Simulation summary

According to LAK with a full core hole on r2SCAN geometries, an O atom (neighbours Zn at 1.91 Å (which has 4 O), In at 2.10 Å (5 O), In at 2.19 Å (6 O)) in a-InGaZnO4 at a low density of 4.75 g/cm³ (defect-free, quenched sample 6, 1 eV broadening, energy scale calibrated to ZnO's measured peak) (remark: not checked against measurements; a learned potential made the glass) has a peak cross-section of the O K-edge absorption (1st of 2 peaks) of 1.07 Mb and a peak cross-section of the O K-edge absorption (2nd of 2 peaks) of 0.61 Mb.
At the r2SCAN+rVV10 level, the band of the bend of OH bonded to La (one mode per cell) at the reacting site after the step La-O-H* + HfCl4 → La-O-HfCl3* + HCl (earlier: LaCp3 binds at O-H and loses Cp as CpH, then H2O replaces the grafted group's Cp with OH, releasing CpH (twice)) on SiO2(101) (α-cristobalite, 4.9 single silanols/nm²) (1.6 nm² cell) (remark: the product may have lower forms; less sure, as it couples to atoms that were held) shows a share of the named motion in the band of 69 %.
According to r2SCAN+rVV10, the band of the scissor of NH2 bonded to Ga (2 modes per cell) at the reacting site before the step N-H* + SiMe3(NMe2) → N-SiMe3* + HNMe2 on GaN(10-10) with all Ga on-top sites singly occupied by NH2 and all N on-top sites by H (1.0 nm² cell) has a harmonic wavenumber (intensity-weighted mean) of 1564 cm-1 and a harmonic wavenumber with D in place of H of 1149 cm-1.
At the r2SCAN ΔSCF on r2SCAN+rVV10 geometries level, an F atom (in F5W; bonded to W; F-W 1.89 Å; one of 4 alike) of the adsorbed product of the step WF6 → WF5* + F* on bare Pd(111) (coverage 0.95 per nm²) (remark: not checked against measurements; the product may have lower forms) shows a core-level F 1s binding-energy shift (relative to F bonded to W in gaseous WF6, after adding the adsorbate-free surface's work function) of -4.51 eV, an initial-state part of the F 1s shift (relative to F bonded to W in gaseous WF6, after adding the adsorbate-free surface's work function) of -1.53 eV and a final-state (screening) part of the F 1s shift (relative to F bonded to W in gaseous WF6, after adding the adsorbate-free surface's work function) of -2.98 eV.
According to r2SCAN meta-GGA, the Al-Ti complex formed by replacing two Ru atoms with one Al and one Ti in Ru (ruthenium) (P63/mmc, #194) (96-site supercell, 4.23 Å apart, on lattice sites 4.27 Å apart, sharing 3 host neighbours) has a shortest Ti-Ru distance of 2.63 Å and a displacement of Ti off the lattice site of 0.02 Å.
According to r2SCAN meta-GGA, a substitutional Sr impurity at the Hf site adjacent to a substitutional Al impurity at the Hf site in ordered Hf0.5Zr0.5O2 (Pc, #7) (polar orthorhombic phase, Hf and Zr in alternate (001) planes, charge -3, atom: O with 1 Al at 1.82 Å, 1 Zr at 2.00 Å and 1 Sr at 2.36 Å, 1.8 Å from the defect) has a Bader charge of O (ground state) of -1.44 e and a change in the Bader charge of O (from the perfect crystal) of -0.12 e.
According to RPBE//r2SCAN+rVV10, the reaction AsH2C(CH3)3(g) + Cl* → AsHC(CH3)3* + HCl(g) (exchange with a surface group; the molecule's H atom bonds to the surface group's Cl atom, and the rest of the molecule stays on the surface) at a surface In atom at the trench's edge on otherwise clean InAs(001)-β2(2×4) (a neighbouring As bears H, 2.96 nm² cell) (remark: not checked against measurements; a lower path may exist; the saddle may be that of another motion) has an activation barrier (from the adsorbed state) of 1.29 eV, a transition-state energy (relative to the separated reactants) of 1.22 eV, a reverse barrier (from the adsorbed products) of 0.01 eV and an overall barrier (largest rise from any state to a later one, desorption included) of 1.35 eV.
At the DFT (PBEsol) level, Ru54Al36N10 with an amorphous structure (melt-quenched) (remark: a learned potential made the glass) shows a shortest distance from N to the nearest N of 2.55 Å, a shortest distance from N to the nearest Al of 1.84 Å, a shortest distance from N to the nearest Ru of 1.90 Å, a shortest distance from Al to the nearest Al of 2.47 Å, a shortest distance from Al to the nearest Ru of 2.35 Å and a shortest distance from Ru to the nearest Ru of 2.35 Å.
According to DD-r2SCAN, a substitutional Ir impurity at the Si site in zinc-blende silicon carbide (net spin 0 μB at charge +1 and 1 μB at charge 0) has a mass-weighted displacement ΔQ between the charge states (+1/0) of 0.70 amu^½ Å and a largest displacement of an atom between the charge states (+1/0) of 0.06 Å.
According to rev-vdW-DF2, a single Ag adatom on monolayer WSe2 under 1.5% of biaxial tension (remark: the same calculation in r2SCAN+rVV10 missed its lab check on metal adatoms) has an adsorption energy from the free atom (negative if bound) of -0.597 eV.
At the HSE06 on r2SCAN geometries level, an O atom (bonded to 2 In and 1 Zn; 2.95 Å from the defect) at interstitial H (charge -1; as H on metal; nearest metals Zn at 1.7 Å, In at 1.8 Å, Zn at 2.7 Å, Zn at 2.8 Å and Zn at 3.0 Å) in amorphous multicomponent oxide with In, Ga and Zn cations in a mole ratio of 2:1:3 (remark: such values missed their lab check; a learned potential made the glass; usually not the lowest form at this charge; includes a lasting rearrangement of the glass) shows a quadrupole coupling C_Q of ¹⁷O of 4.48 MHz.
At the RPBE//r2SCAN+rVV10 level, the ligand transfer F* + SnCl4 → Cl* + SnFCl3, which hands Cl to a top Al atom (originally bonded to 3 O and 3 F) on fluorinated α-Al2O3(0001) with 15.3×10¹⁴ F/cm² (1.37 nm² cell) (remark: r2SCAN+rVV10 missed its lab check on barriers; a lower path may exist; a surface atom is also pulled from its site) shows an activation barrier (from the adsorbed state) of 2.20 eV, a transition-state energy (relative to the separated reactants) of 2.40 eV and a reverse barrier (from an intermediate) of 0.39 eV.